Calculated properties

Mo_2 on single-layer MoTe2, unreacted adsorbed state | r2SCAN+rVV10 (remark: this method missed its lab check; the cluster lies on the sheet's other side; rests on an intact structure that is metastable against reacting with the surface) | energy of the heaped or upright form less the flat-lying form -0.32 eV